First-principles data

RPBE on rescaled r²SCAN geometries run on platinum monosilicide (No. 62), unsupported nanowire of diameter 0.46 nm with its axis along [010], made, 4 atoms/cell, cell formula Pt2Si2 (remark: this method missed its lab check on elements' work functions; the relaxation wasn't fully converged) finished: work function = 4.28 eV
B2GP-PLYP-D3(BJ)//ωB97X-D3(BJ) run on splitting of a free SiHFClBr molecule into neutral SiHClBr and F fragments (remark: not checked against measurements) finished: BDE(0 K) = 6.51 eV
PBE0-D3(BJ) run on gas-phase reaction Si(CH3)3(N(CH3)2) → SiH(CH3)3 + CH3NCH2 (remark: not checked against measurements) finished: heat of reaction, ΔH, at 298 K = 156.1 kJ/mol, reaction entropy at 298 K and 1 bar = 160 J/(mol K)
r²SCAN run on Na on W's site in amorphous W2N, mean over sites (remark: a learned potential made the glass) finished: atoms-in-molecules (AIM) charge on Na = 0.74 e, atomic volume of Na from Bader analysis = 6.6 Å³, magnetic moment of Na = 0.0 μB, d_min(Na–X), X = any neighbouring atom = 2.43 Å
HISS run on regular In–O bond near the interface between amorphous In2O3 and amorphous HfO2 on top of it, 1.1 Å into the amorphous In2O3 from interface 2, total charge 0, reaction: In-O + H2 → In-H + H-O (remark: one path at one site in one model; an end point may not be fully relaxed; not checked against measurements) finished: E_TS − E_IS = 0.21 eV, reverse activation energy = 0.73 eV, energy change of the reaction (products minus reactants) = -0.51 eV
PBE0-D3(BJ) run on gas-phase reaction SbMe → Sb + Me finished: d(Sb-C) to the leaving ligand in the reactant = 2.163 Å, Σ(Wiberg-Mayer bond orders) to the leaving ligand = 1.00, relaxed force constant of the breaking bond = 200 N/m, Σq_Bader over the atoms of the leaving ligand, reactant state = -0.33 e, vertical bond dissociation energy, electronic energy only = 249 kJ/mol
r²SCAN ΔSCF on r²SCAN+rVV10 geometries run on W(110) (clean surface), C atom (in C3H9Si; bonded to 3 H and Si) of reacted SiHMe3 (split into C3H9Si (on W) and H (on W)), θ = 0.88 nm⁻² (remark: not checked against measurements; other products may be lower) finished: core-level C 1s binding-energy shift (relative to C bonded to 3 H and Si in gaseous SiHMe3, after adding the adsorbate-free surface's work function) = -1.24 eV, initial-state part of the C 1s shift (relative to C bonded to 3 H and Si in gaseous SiHMe3, after adding the adsorbate-free surface's work function) = 1.07 eV, final-state (screening) part of the C 1s shift (relative to C bonded to 3 H and Si in gaseous SiHMe3, after adding the adsorbate-free surface's work function) = -2.31 eV
ωB97X-D3(BJ) run on metathesis reaction AlF3 + AlCl3 → AlClF2 + AlCl2F in the gas phase finished: interatomic distance R(Al-Cl) of the newly created bond in the first product = 2.06 Å, Mayer bond order of the new Al-Cl bond in the first product = 1.27, partial atomic charge (Hirshfeld) on Al in product 1 = 0.75 e, Al-F bond length in the second product (bond formed by the reaction) = 1.64 Å, second-product Mayer bond order for the newly created Al–F bond = 1.15, Hirshfeld atomic charge of Al in the second reaction product = 0.64 e
ωB97M-V//r²SCAN+rVV10 run on methylated amorphous SiO2 (a model of SiOCH), with 2.8 Si-CH3 and 1.4 OH per nm², reaction O-H* + SiHCl3 → O-SiHCl2* + HCl, 1.45 nm² cell (remark: r2SCAN+rVV10 missed its lab check on barriers; a higher saddle may lie on the way; one patch of a glass that a learned potential made; the slab may have a lower form) finished: E_TS − E_IS, with the adsorbed state as initial state (IS) = 0.97 eV, TS energy relative to separated reactants = 0.43 eV
HSE06 run on heazlewoodite (trinickel disulphide), r2SCAN-relaxed structure finished: v_F (Fermi-surface average) = 5.11 ×10⁵ m/s
one-shot HSE06 on r²SCAN+rVV10 orbitals and geometries run on freestanding (111)-oriented Hf0.5Zr0.5O2 thin film 2 cation layers thick, cut from the ferroelectric orthorhombic Pca2_1 phase, [001] polar axis, Hf and Zr on alternating atomic planes, pristine surfaces (remark: not checked against measurements) finished: parent bulk phase energy with the monoclinic (P21/c) bulk set to zero = 66.1 meV per cation
r²SCAN+rVV10 on rescaled r²SCAN geometries run on TaC (Fm-3m), B trapped at a vacancy of C, B next to 6 Ta, including the vacancy's formation, B taken from α-rhombohedral B, removed C referred to the pure element (remark: not checked against measurements) finished: heat of solution without zero-point correction = -0.03 eV